Simulation summary

VNi2Ag (No. 123)
functional: r2SCAN meta-GGA
softest optical mode frequency at q = 0 (negative if unstable): 106.1 1/cm

Ba3SrAsSbBr2 (No. 6)
functional: HSE06 hybrid DFT
cell volume per atom: 39.7 Å^3/atom

L10 AuCu (No. 123), uniaxial strain ∥ [100]: +2%, transverse dimensions constant
functional: r²SCAN+SOC
remark: doubtful
E_strain: 3.963 meV per atom

Ga2BP3 (No. 36), ε_[010] = +0.75%, uniaxial
functional: HSE06 hybrid DFT
calculated Eg^dir: 2.201 eV

Bi2InSe4Cl (No. 12)
functional: PBEsol+D3
enthalpy of formation: -0.62 eV atom⁻¹

In5GaAsPSb4 (No. 8), ε_[100] = +0.5%, uniaxial
functional: r2SCAN meta-GGA
d_max from Sb to its first coordination shell: 2.860 Å
average lateral strain: -0.164 %

LiAuSn (P63/mmc)
functional: r2SCAN meta-GGA
DOS within ~0.2 eV of EF: 0.236 states/eV per atom
direction-averaged Drude plasma frequency: 6.457 eV
Drude plasma frequency for light polarized in the basal plane: 5.676 eV
ħω_p,c: 7.788 eV
ρ × λ (directional average): 13.57 10⁻¹⁶ Ω m²
product of resistivity and electron mean free path in the ab plane: 16.12 10⁻¹⁶ Ω m²

CaGaAlSe2S2 (No. 4), (010)-plane biaxial strain: +1.6%
functional: r2SCAN meta-GGA
softest optical mode frequency at q = 0 (negative if unstable): 38.34 1/cm
average high-frequency dielectric constant: 4.955
direction-averaged n(0): 2.226

Hg2Zn2Se3Te (C2)
functional: PBE0
frequency of the highest optical mode at Γ in the computed cell: 207.9 1/cm

InGaB2N4 (No. 121), ε_[001] = +1.6%, uniaxial
functional: r2SCAN meta-GGA
average lateral strain: -0.484 %

Cd8S6TeSe (Pm)
functional: vdW-DF3-opt1
CBM effective mass: 0.09 m_0

Zr2MoAu (No. 225)
functional: r²SCAN-L
DOS within ~0.2 eV of EF: 0.792 states/eV per atom
mean Fermi speed: 4.168 10⁵ m/s

GaAl2N3 (I-4m2)
functional: MS2
remark: doubtful
hole effective mass (harmonic mean over directions): 0.594 m_0

orthorhombic AgCNS, (001)-plane biaxial strain: -2%
functional: DFT-LDA
E_strain: 1.874 meV per atom
mean in-plane stress (negative in compression): -0.811 GPa

TiCu3 (Pm-3m)
functional: DFT-LDA
magnetic moment: 0.02 μB per atom

CdAu2GeS2Se2 (No. 5)
functional: r2SCAN meta-GGA
softest optical mode frequency at q = 0 (negative if unstable): 36.14 1/cm
average high-frequency dielectric constant: 6.377
direction-averaged n(0): 2.525

post-perovskite MgGeO3 (Cmcm)
functional: DFT (PBEsol)
enthalpy of formation: -2.10 eV atom⁻¹
observed: MgGeO3 (phase not stated): formation enthalpy = -1208.3 kJ/mol (298 K)

MgIn2ZrN4 (No. 121)
functional: TM
cell volume per atom: 14.9 Å^3/atom

Mo2VSi6 (No. 21), in the Ti2VSi6 lattice
functional: r2SCAN meta-GGA
room-temperature resistivity: 40.6 micro-ohm cm

Pd3PtSi8 (No. 221)
functional: r2SCAN meta-GGA
enthalpy of formation: -0.21 eV atom⁻¹

FeGaGe (No. 216)
functional: HSE06 hybrid DFT
remark: doubtful: a missing or small moment may come from starting with too little spin, or none
cell volume per atom: 14.6 Å^3/atom

ScAlN2 (Pmc21), +1.5% uniaxial strain along [010]
functional: HSE06 hybrid DFT
calculated Eg^dir: 3.230 eV

BaZnSi3 (I-4m2)
functional: r²SCAN-L
cell volume per atom: 20.6 Å^3/atom

copper(I) dicyanamide (No. 63), (001)-plane biaxial strain: -2%
functional: rVV10
E_strain: 1.114 meV per atom
mean in-plane stress (negative in compression): -0.704 GPa